DFT (PBEsol) predicts that Pb5Se6Sr [C2/m, No. 12] (remark: doubtful) has a static dielectric constant of 78.7. DFT (PBEsol) gives SrAsH [R3m] an elastic Debye temperature of 271.7 K. PET-OMat-S (machine-learned potential) predicts that HfSiTi [P4/nmm, No. 129] has a lowest optical phonon at the zone centre (negative if imaginary) of 98.39 cm⁻¹. optPBE-vdW gives Al2Ca2MgSe6 [P1, No. 1] a volume of 30.3 Å³/atom.